First-principles data

CuMg2AlSe4 [I-42m, no. 121]; r2SCAN; largest Pockels coefficient: 0.19 pm/V; largest n3r: 2.47 pm/V; largest n3r over the permittivity along the field: 0.33 pm/V
beryllium sulfide (BeS) [P6_3mc, no. 186]; r2SCAN; largest Pockels coefficient: 0.29 pm/V; largest n3r: 3.16 pm/V
MgBeS2 [I-42d, no. 122]; r2SCAN; largest Pockels coefficient: 0.33 pm/V; largest n3r: 3.03 pm/V; largest n3r over the permittivity along the field: 0.42 pm/V
MgAl2GeN4 [I-42m, no. 121]; r2SCAN; largest Pockels coefficient: 0.48 pm/V; largest n3r: 4.50 pm/V; largest n3r over the permittivity along the field: 0.53 pm/V
chalcopyrite copper aluminum diselenide [I-42d, no. 122]; r2SCAN; largest Pockels coefficient: 0.82 pm/V; largest n3r: 15.0 pm/V; largest n3r over the permittivity along the field: 1.71 pm/V
GaAl2N3 [Cc, no. 9]; r2SCAN; largest Pockels coefficient: 0.47 pm/V; largest n3r: 4.75 pm/V; largest n3r over the permittivity along the field: 0.55 pm/V
Zn4OS3 [P-43m, no. 215]; r2SCAN; largest Pockels coefficient: 0.08 pm/V; largest n3r: 0.95 pm/V; largest n3r over the permittivity along the field: 0.10 pm/V
MgBeSe2 [I-42d, no. 122]; r2SCAN; largest Pockels coefficient: 0.18 pm/V; largest n3r: 2.01 pm/V; largest n3r over the permittivity along the field: 0.27 pm/V
Be2SeS [I-42d]; r2SCAN; largest Pockels coefficient: 0.33 pm/V; largest n3r: 4.05 pm/V; largest n3r over the permittivity along the field: 0.55 pm/V
c-boron nitride; r2SCAN; largest Pockels coefficient: 0.12 pm/V; largest n3r: 1.15 pm/V; largest n3r over the permittivity along the field: 0.17 pm/V
AgCuAl2S4 [I-42m]; r2SCAN; largest Pockels coefficient: 0.40 pm/V; largest n3r: 5.20 pm/V; largest n3r over the permittivity along the field: 0.70 pm/V
CuAlTeS [I2_12_12_1, no. 24]; r2SCAN; largest Pockels coefficient: 0.68 pm/V; largest n3r: 13.8 pm/V; largest n3r over the permittivity along the field: 1.52 pm/V